Crystal & Symmetry & Case & Method & Result \\
\hline
SnCSi$_{6}$ & P$\bar{4}$2m & - & MACE-MPA-0 (machine-learned potential) & Voigt–Reuss–Hill shear modulus 26.12 GPa; isotropic Young's modulus in the Voigt–Reuss–Hill (VRH) scheme 70.11 GPa; elastic constant C$_{11}$ 106.9 GPa; elastic constant C$_{12}$ 71.16 GPa; elastic constant C$_{13}$ 58.84 GPa; elastic constant C$_{33}$ 84.67 GPa \\
HgMg2SeTe2 & I-4m2 & on the lattice of HgCd2SeTe2 & WC & Voigt–Reuss–Hill shear modulus 11.98 GPa; isotropic Young's modulus in the Voigt–Reuss–Hill (VRH) scheme 32.79 GPa; elastic constant C$_{11}$ 64.59 GPa; elastic constant C$_{12}$ 25.19 GPa; elastic constant C$_{13}$ 36.21 GPa \\